Simulation summary

formula & symmetry & system & expt. & theory & remark & result \\
\hline
TiCu2 & Cmcm & +0.75% uniaxial strain along [001] & - & SevenNet-0 (machine-learned potential) & - & elastic strain energy 0.189 meV atom⁻¹; axial stress under uniaxial loading (tensile positive) 0.598 GPa \\
KSrCO3F & P-6m2 & -3% biaxial strain in the (0001) plane & - & PET-OMAD-S (machine-learned potential) & - & elastic strain energy 11.72 meV atom⁻¹; half-trace of the in-plane stress tensor (compression negative) -4.248 GPa \\
Ga2Al4P5As & Cm & - & - & r²SCAN & - & formation energy per atom -0.65 eV atom⁻¹ \\
C & C2/m & -1% uniaxial strain along [100] & unstrained C (diamond, Fd-3m): hole mass 0.75 m_e (Hall effective mass) & SCC-DFTB (tight binding) & - & hole effective mass mh* harmonically averaged over directions 0.700 m0; elastic strain energy 2.560 meV atom⁻¹; axial stress under uniaxial loading (tensile positive) -13.70 GPa \\
In2Al3AsSb4 & Cm & - & - & PBEsol+D3(BJ) & - & me* 0.04 m0 \\
LiMnSb & P4/nmm & - & - & MACE-MPA-0 (machine-learned potential) & not the ground state & formation energy per atom -0.14 eV atom⁻¹ \\
AuPd2CuSn2 & P3m1 & - & - & GGA-PBEsol & - & electronic DOS in a window of about ±0.2 eV centered on the Fermi energy 0.319 states/eV per atom \\
Cs5CoSeO2 & P4/mmm & - & - & HSE & doubtful: it includes the strain energy of another functional's geometry & formation energy per atom -1.16 eV atom⁻¹ \\
AuCuFe2O4 & P-6m2 & +2.4% biaxial strain in the (0001) plane & - & LAK & - & magnetic moment per atom 1.25 μB/atom \\
BeZnSi2As4 & P1 & - & - & HSE & - & relative energy vs. I-4 ordering -1.346 meV atom⁻¹ \\
Pb3In2O6 & I4/mmm & - & - & SevenNet-0 (machine-learned potential) & - & softest optical mode frequency at q = 0 (negative if unstable) -145.7 1/cm \\
Ru2Pt7 & P-31m & - & - & rMS-RPBEl & - & atomic volume 14.6 Å3/atom \\